At the r2SCAN on HSE06 geometries level, a Si monovacancy in zinc-blende Si<sub>0.5</sub>Ge<sub>0.5</sub> (F-43m, no. 216) (an ordered alloy, charge -3, spin 1/2, about C2v symmetry, nucleus: Ge with 3 Si at 2.43 to 2.47 Å, with the most spin, mean of 2 alike) (remark: the isotropic part lacks core polarization) shows a ⁷³Ge isotropic HF parameter a of -190 MHz and an anisotropic ⁷³Ge hyperfine coupling constant b (A∥ = a + 2b) of -7.69 MHz. According to r2SCAN on HSE06 geometries, the divacancy in diamond-cubic Ge (Fd-3m, no. 227) (at the measured lattice, charge -2, spin 1, about C2h symmetry, nucleus: Ge with 3 Ge at 2.48 to 2.52 Å, with the most spin, mean of 4 alike) (remark: the ground state is unsure; probably depends on the cell's size; the isotropic part lacks core polarization) has a ⁷³Ge isotropic HF parameter a of -56.0 MHz and an anisotropic ⁷³Ge hyperfine coupling constant b (A∥ = a + 2b) of -2.97 MHz.